Calculated properties

At the HSE06 level, CdHg3S3Te (Pmn21) shows a formation enthalpy of -0.36 eV atom⁻¹.

At the HSE06 level, HfZrCB (P4/mmm, no. 123) (remark: doubtful: it includes the strain energy of another functional's geometry) shows a formation enthalpy of -0.70 eV atom⁻¹.

At the WC level, AgGaSnSe4 (I-4) shows a formation enthalpy of -0.38 eV atom⁻¹.

At the r²SCAN level, Sr3Be3Sb2AsH3 (R3, no. 146) shows a formation enthalpy of -0.77 eV atom⁻¹.

According to LDA, RbKAlF5 (Pmmm, no. 47) has a formation enthalpy of -3.46 eV atom⁻¹.

According to HSE06, Nb5Pb3 (Cmmm, no. 65) has a formation enthalpy of 0.19 eV atom⁻¹.

At the PET-OMAD-S (machine-learned potential) level, Nb2W (I4/mmm, no. 139) shows a formation enthalpy of -0.03 eV atom⁻¹.

At the HSE06 level, Li5H4F (R-3m) shows a formation enthalpy of -0.97 eV atom⁻¹.

At the PET-OMat-S (machine-learned potential) level, LaCd2SnGe (I4mm, no. 107) shows a formation enthalpy of -0.36 eV atom⁻¹.

At the r2SCAN+rVV10 level, ordered CdS0.25Se0.75 (Pm, no. 6) shows a formation enthalpy of -0.73 eV atom⁻¹.

At the SevenNet-l3i5 (machine-learned potential) level, Cs2NbOCl5 (I4mm, no. 107) shows a formation enthalpy of -1.85 eV atom⁻¹.

At the AM05 level, Mg4SnS4Te (R3m, no. 160) shows a formation enthalpy of -1.09 eV atom⁻¹.

At the BEEF-vdW level, Fr3CsPt2H4 (Amm2) shows a formation enthalpy of -0.27 eV atom⁻¹.

At the LDA level, KCo2As2 (I4/mmm, no. 139) (remark: doubtful: it includes the strain energy of another functional's geometry) shows a formation enthalpy of -0.42 eV atom⁻¹.

According to HSE06, ZnPbSn2Te4 (P2/m) has a formation enthalpy of -0.28 eV atom⁻¹.

According to HSE06, Ba2AuAs (Fm-3m, no. 225) (remark: doubtful: it includes the strain energy of another functional's geometry) has a formation enthalpy of -1.05 eV atom⁻¹.

At the SOGGA level, BaCaZn2Ge2 (Imm2, no. 44) shows a formation enthalpy of -0.48 eV atom⁻¹.

At the r²SCAN level, HfTaNbC3 (I4mm, no. 107) shows a formation enthalpy of -0.87 eV atom⁻¹.

According to PET-OMat-S (machine-learned potential), ordered RuAl0.5Ga0.5 (P4/mmm, no. 123) has a formation enthalpy of -0.45 eV atom⁻¹.

According to PET-MAD-S 1.6 (machine-learned potential), Mg2Cd2ZnSe5 (I-4m2) has a formation enthalpy of -1.06 eV atom⁻¹.

According to AM05, NbVRh2Pt2Zn2 (C222) has a formation enthalpy of -0.51 eV atom⁻¹.

According to HSE06, Rb2AuLiSe2 (C2/m, no. 12) (remark: doubtful: it includes the strain energy of another functional's geometry) has a formation enthalpy of -1.02 eV atom⁻¹.

According to PBEsol, Mg3Hf2ZrNi6 (Immm) has a formation enthalpy of -0.34 eV atom⁻¹.

At the PBEsol level, Mg4Se3O5 (R3, no. 146) shows a formation enthalpy of -1.36 eV atom⁻¹.

According to MS-B86bl, BaY (P63/mmc) has a formation enthalpy of 0.32 eV atom⁻¹.

At the LDA level, ScInSb2Se6 (Pm) shows a formation enthalpy of -0.67 eV atom⁻¹.

According to SCAN, Hf3ZrC (Pm-3m, no. 221) has a formation enthalpy of -0.31 eV atom⁻¹.

At the LDA level, Zr2TiHfN4 (P3m1, no. 156) shows a formation enthalpy of -2.10 eV atom⁻¹.

According to PET-OMAD-S (machine-learned potential), Cs2MgZnSTe2 (Cm) has a formation enthalpy of -0.99 eV atom⁻¹.

At the r²SCAN level, Ag2HgSnS2Te2 (Fmm2, no. 42) shows a formation enthalpy of -0.22 eV atom⁻¹.

According to PBEsol, PtIn2 (I4/mcm, no. 140) has a formation enthalpy of -0.41 eV atom⁻¹.

According to r²SCAN, Mg2RuSn (P63/mmc, no. 194) has a formation enthalpy of -0.18 eV atom⁻¹.